Calculated properties

GGA-PBE run on WMoO6 in Pmm2, +1.2% biaxial strain in the (001) plane finished: longest distance from W to its first shell of neighbours = 1.929 Å, strain normal to the (001) plane = -1.213 %
GGA-PBEsol run on WMo in Pmm2, +1.2% uniaxial strain along [010] finished: longest distance from W to its first shell of neighbours = 2.745 Å, mean transverse strain = -0.365 %